Simulation summary

| formula | symmetry | system | theory | result |
|---|---|---|---|---|
| MnFe2Ni3 | Pmmm, orthorhombic | - | PBEsol | lattice parameter a 2.465 Å; b lattice parameter 3.534 Å; c-axis length 7.417 Å; theoretical density 8.807 g/cm3; average nearest-neighbor distance 2.455 Å; separation of the closest pair of atoms 2.435 Å |
| Ru2CoCuAl8 | P4/mmm, tetragonal | - | PBE | electronic density of states near the Fermi level (within about 0.4 eV) 0.387 states/eV per atom; G_Hill 67.71 GPa; E_Hill 170.6 GPa; highest Γ-point phonon frequency of the simulation cell 441.1 cm^-1 |
| RuCuAl4 | P4/mmm, tetragonal | substitutional Zn on the Al site (ZnAl), 6.25% Zn | optB88-vdW | electronic density of states near the Fermi level (within about 0.4 eV) 0.369 states/eV per atom |
| Hf3CN2 | Immm, orthorhombic | - | SevenNet-l3i5 (machine-learned potential) | minimum optical phonon frequency ω_min at the Γ point (imaginary modes negative) 110.8 cm^-1 |
| ordered SnSi1.5Ge0.5C2 (11-20) surface | P3m1, trigonal | 6.9 Å film | r2SCAN | ionization potential (IP) 4.5 eV |
| Zr3Nb2Ga3 | P63/mcm | Sn substituting for Ga, 1 in 12 | r2SCAN+rVV10 | electronic density of states near the Fermi level (within about 0.4 eV) 0.531 states/eV per atom |
| ordered CdS0.5Se0.5 (11-20) surface | P3m1, trigonal | 6.4 Å film | PET-MAD-S 1.6+D3(BJ) (machine-learned potential) | E_surf 0.5 J/m² |
| ordered Zr0.5Ti0.5O2 (100) surface | C2/m, monoclinic | 10.3 Å film | PBEsol | ionization potential (IP) 5.8 eV |
| W2MoGe2Si4 | Fmm2, orthorhombic | - | r2SCAN+rVV10 | electronic density of states near the Fermi level (within about 0.2 eV) 0.075 states/eV per atom |
| TiMoSe2Te2 | P3m1 | neutral Te vacancy (next to 3 Ti), 24-atom cell | r2SCAN | electronic density of states near the Fermi level (within about 0.4 eV) 0.203 states/eV per atom |
| FePd | R-3m | (11-20) surface, 5.3 Å film | PBEsol | E_surf 2.0 J/m² |
| rhombohedral MoS2 | - | two-dimensional crystal, 2 layers | PBE+D3(BJ) | average nearest-neighbor distance 2.400 Å; thickness between the outermost atoms 9.152 Å; avg. interlayer spacing 6.020 Å |